DFT results

According to r2SCAN+rVV10, a bilayer of H-WSeTe (Se-W-Te from the bottom) on H-WSeTe (Te-W-Se from the bottom) in AbA BcB stacking (stacking sequence read from the bottom up, capital letters denote anions) (remark: not checked against measurements) has a sheet density of electrons donated by the lower layer to the upper layer of 2.03 ×10¹² cm⁻².